Simulation summary

| Formula | Symmetry | Case | Method | Nearest-neighbor S–Ga distance [Å] | Radial force constant of the shortest S–Ga pair [eV/Å²] | 2nd to 3rd shortest S–Ga interatomic distance [Å] | Bond-stretching force constant between sulfur and each of its 2nd to 3rd closest gallium atoms [eV/Å²] |
|---|---|---|---|---|---|---|---|
| β-Ga2O3 | C2/m | S on O's site, threefold (two octahedral Ga neighbors) O site, neutral | HSE06 hybrid DFT | 2.18 | 11.2 | 2.27 | 7.5 |